Calculated properties

Task: estimate the HSE06 hybrid DFT result for Vac_W^× (site 1 of 2) in MoSe8VW2 (Pmm2) (supercell of 24 atoms) (remark: doubtful: a missing or small moment may come from starting with too little spin, or none).
Answer: density of states within about 0.4 eV of the Fermi level 0.477 states/eV per atom

Q: What does mBEEF give for AlCo2Si2 (C2/m)?
A: The density of states within about 0.4 eV of the Fermi level is 0.320 states/eV per atom.